First-principles data

compound & symmetry & system & method & remark & energy of another magnetic state above this one, with parallel moments [eV] \\
\hline
Ir & Fm$\bar{3}$m, #225 & Mn_Ir–Mn_Ir defect pair, 108-site supercell, pair separation 4.72 Å, ideal site separation 4.72 Å, 2 common host neighbors, antiparallel spins & r2SCAN meta-GGA & not checked against measurements & 0.017 \\